At the r²SCAN level, an In atom (bonded to 5 O; 3.28 Å from the defect) at an O vacancy holding one H (charge -1; as H on metal; the missing O was bonded to 2 In and 1 Zn; nearest metals Zn at 1.7 Å, In at 1.7 Å, In at 2.3 Å, Zn at 3.2 Å and In at 3.3 Å) in amorphous InGaZnO4 of low density (5.53 g/cm³) (remark: not checked against measurements; a learned potential made the glass; metals trap two of the electrons, and in HSE06 such forms are almost never as stable as charge +1; without the cell's charged background, about 0.2 eV higher per unit of positive charge; with the core hole its sign may differ) shows an initial-state ΔBE(In 1s) vs. the In mean in the defect-free film of -0.10 eV and an initial-state In 1s core-level binding energy shift relative to the same atom in the defect-free structure of -0.01 eV.